Calculations on the gas-phase dissociation MnBr(CO)3 → Mn(CO)3 + Br with r2SCAN-D4//ωB97X-D3(BJ) (remark: not checked against measurements) yield a bond dissociation energy D_0 of 3.80 eV.

Calculations on OH⁻ attack on a B(OH)$_2$-NHSiH$_3$ cluster representing SiBN with B–N bond rupture in aqueous medium (with 3 extra explicit water molecules and 1 M etchant, via an associative route) with PBE0-D3(BJ)/SMD//B3LYP-D4 (remark: this method missed its lab check) yield a relative Gibbs energy of the post-reaction complex (25 °C, separated reactants as zero) of -19.7 kJ mol⁻¹.

Calculations on interstitial H in amorphous In-Ga-Zn-O with an In:Ga:Zn atomic ratio of 2:1:3 with HISS (remark: a learned potential made the glass; the activation energy is too high, to judge by measurements) yield a standard deviation over samples of the barrier to long-range migration out of the deepest site, charge state +1 of 0.16 eV.

With PBEsol on r2SCAN+rVV10 geometries, we obtain for an anatase cell of 16 TiO$_2$ units with 2 Sc and 1 W occupying Ti positions (lowest-energy configuration in the search, zero-stress geometry, symmetry P$\bar{4}$m2, a ≤ b along the parent anatase axes) (remark: not checked against measurements; functionals give different space groups) a site-averaged aa component of the W Born effective charge tensor of 6.85 e, an avg. W Born effective charge (BEC, bb component) of 6.85 e, an average Born effective charge of W along the c axis of 7.48 e, a site-averaged aa component of the O Born effective charge tensor of -3.13 e, an avg. O Born effective charge (BEC, bb component) of -3.13 e and an average Born effective charge of O along the c axis of -2.72 e.